First-principles data

CaCd4O5 [I4/m] | r2SCAN+SOC | VB spin splitting 0.00 meV | spin-splitting coefficient αVB 0.00 eV Å | conduction-band spin splitting 0.00 meV | SOC-induced spin-splitting parameter α (conduction band) 0.00 eV Å
RhRbF₄ [I4/mcm, no. 140] | r2SCAN+SOC | VB spin splitting 0.00 meV | spin-splitting coefficient αVB 0.00 eV Å | conduction-band spin splitting 0.00 meV | SOC-induced spin-splitting parameter α (conduction band) 0.00 eV Å